Simulation summary

Task: estimate the PBEsol result for a (110) film of Hf3Nb2C3N2 (about 9 Å thick (on the ordered crystal's own axes), with B for the outermost C).
Answer: density of states within about 0.2 eV of the Fermi level 0.255 states/eV per atom

Task: estimate the BEEF-vdW result for VMoAs4 (Cm).
Answer: density of states within about 0.2 eV of the Fermi level 0.539 states/eV per atom

Q: What does PBEsol give for a (110) film of Sr2Cu (about 8 Å thick)?
A: The density of states within about 0.2 eV of the Fermi level is 1.053 states/eV per atom.

Task: estimate the optPBE-vdW result for RhNi4 (I4/mmm).
Answer: density of states within about 0.2 eV of the Fermi level 1.679 states/eV per atom, spin polarisation near the Fermi level -49.96 % and largest spin moment on one atom 0.631 μB

Q: What does PBEsol give for La2PdNiCu (P21/m)?
A: The density of states within about 0.2 eV of the Fermi level is 0.708 states/eV per atom.

Q: What does HSE06 give for Pt2PdTe6 (10-10) (P-31m) (slab thickness = 12.1 Å)?
A: The density of states within about 0.2 eV of the Fermi level is 0.364 states/eV per atom.

Task: estimate the r2SCAN+SOC result for Ti2PdSi2 (100) (P4/mbm) (slab thickness = 12.4 Å).
Answer: density of states within about 0.2 eV of the Fermi level 0.651 states/eV per atom

Task: estimate the OFR2 result for Ti2TaW2Mo4 (C2/m).
Answer: density of states within about 0.2 eV of the Fermi level 0.756 states/eV per atom

Task: estimate the HISS result for the (100) surface of Rh3Pt (I4/mmm) (3.8 Å film).
Answer: density of states within about 0.2 eV of the Fermi level 1.223 states/eV per atom

Q: What does AM05 give for a (100) film of Zn2InAl2 (about 10 Å thick (on the ordered crystal's own axes), with Mg for the outermost In) (remark: doubtful)?
A: The density of states within about 0.2 eV of the Fermi level is 0.472 states/eV per atom.

Task: estimate the PBEsol result for the (010) surface of VNi2Ge (P21/m) (3.8 Å film).
Answer: density of states within about 0.2 eV of the Fermi level 1.014 states/eV per atom

Q: What does PBEsol give for the (100) surface of W3MoC4 (Imm2) (4.3 Å film)?
A: The density of states within about 0.2 eV of the Fermi level is 0.710 states/eV per atom.